With r2SCAN+SOC, we obtain for W2ZrHfC4 (space group P2/m, no. 10) an energy of formation of -0.53 eV per atom.
Calculations on AgSb2PSe2 (space group I-4m2) with r2SCAN+rVV10 (remark: doubtful: it includes the strain energy of another functional's geometry) yield an energy of formation of 0.09 eV per atom.
Calculations on Cd3PbTe4 (space group R3m, no. 160) with hybrid DFT (HSE06) yield an energy of formation of -0.49 eV per atom.
Calculations on InSeS (space group C2/m, no. 12) with DFT (LDA) (remark: doubtful: it includes the strain energy of another functional's geometry) yield an energy of formation of -0.49 eV per atom.